DFT results

DFT-r2SCAN gives the (101) surface of LaNbN2 (P4/nmm) a specific surface energy of 0.9 J m-2.

HSE06 with spin-orbit coupling where it matters, averaged at 300 K, over all directions gives the bismuth indium sulfide Bi₂In₄S₉ (P2₁/m) a HSE06 mean hole effective mass m_h* of 1.74 m0.